First-principles data

We ran B3LYP-D4/C-PCM with no outer waters on [Zr(C5HF6O2)(OH)3(H2O)](aq) (distorted octahedral, singlet, ligand bound by 2 carbonyl O; ligand, in any protonation state: hexafluoroacetylacetonate) and found that its O-H bond length of the most positive H is 0.971 Å, its zero-point energy is 327.7 kJ/mol and its coordination number of Zr is 6.

We ran B3LYP-D4/C-PCM with no outer waters on aqueous [Hf(C6H4O2)2(OH)2]²⁻ (distorted octahedral, singlet, ligand bound by 4 phenolic O; ligand, in any protonation state: catecholate) and found that its O-H bond length of the most positive H is 0.966 Å, its zero-point energy is 514.3 kJ/mol and its coordination number of Hf is 6.

When AsO2(HPO4)(OH)²⁻ (aq) (tetrahedral, singlet, ligand bound by 1 phosphoryl O, protonated at phosphoryl O; ligand, in any protonation state: phosphate) is calculated with B3LYP-D4/C-PCM with no outer waters, the O-H bond length of the most positive H is 0.993 Å, the zero-point energy is 125.2 kJ/mol and the coordination number of As is 4.

When the aqueous [WO2(C6H5O3)(OH)2]⁻ ion (distorted octahedral, singlet, ligand bound by 1 carbonyl O and 1 phenolic O; ligand, in any protonation state: maltolate) is calculated with B3LYP-D4/C-PCM with no outer waters, the O-H bond length of the most positive H is 0.969 Å, the zero-point energy is 352.5 kJ/mol and the coordination number of W is 6.

We ran B3LYP-D4/C-PCM with no outer waters on aqueous [Cd(C2H4NO2)2(H2O)2] (distorted octahedral, singlet, ligand bound by 2 amine N and 2 carboxyl O; ligand, in any protonation state: glycinate) and found that its O-H bond length of the most positive H is 0.971 Å, its zero-point energy is 487.7 kJ/mol and its coordination number of Cd is 6.

We ran B3LYP-D4/C-PCM with no outer waters on aqueous [Zr(C2H3O2)2(H2O)4]²⁺ (dodecahedral, singlet, ligand bound by 4 carboxyl O; ligand, in any protonation state: acetate) and found that its O-H bond length of the most positive H is 0.972 Å, its zero-point energy is 523.7 kJ/mol and its coordination number of Zr is 8.